crystal & space group & system & functional & remark & electron work function [eV] & measured \\
\hline
zirconium disilicide (ZrSi2) & Cmcm & (021) surface plane, outer planes as cut: Si/Si/Si/Si at depths of 0.0/0.4/1.3/1.6 Å, axes: 3.7 × 14.8 × 3.7 Å & r2SCAN+rVV10//rev-vdW-DF2 & not checked against measurements; the surface reconstructs far from this termination & 4.9 & ZrSi2 (Cmcm): work function 4.1 eV \\
Sn/Cu(100) surface alloy with 0.25 ML Sn in the top layer & - & - & r2SCAN+rVV10 & the added element's arrangement is assumed & 4.6 & - \\
Rh2Si & Pnma & (111) surface plane, outer planes as cut: Rh/Rh/Si/Si at depths of 0.0/0.2/0.8/1.0 Å, axes: 5.5 × 3.9 × 7.4 Å & r2SCAN+rVV10//rev-vdW-DF2 & not checked against measurements & 4.4 & - \\
nickel monosilicide (NiSi) & Pnma & (111) surface plane, outer planes as cut: Ni/Si/Si/Ni at depths of 0.0/0.1/0.2/0.3 Å, axes: 5.2 × 3.4 × 5.6 Å & optB88-vdW//rev-vdW-DF2 & not checked against measurements & 4.9 & NiSi (Pnma): work function 4.84 eV \\